formula, space group, theory, cell volume per atom [Å³ per atom]
intermetallic RuGa2, "Fddd, orthorhombic", PET-OMat-S+D3(BJ) (machine-learned potential), 14.0
SnGeSi7C3, Cm, GGA-PBEsol, 15.4
Pt4VS3Se7, "Cm, monoclinic", r²SCAN+D3(BJ), 20.0
intermetallic Ti3Nb3Pt2, "R32, rhombohedral", r²SCAN, 16.5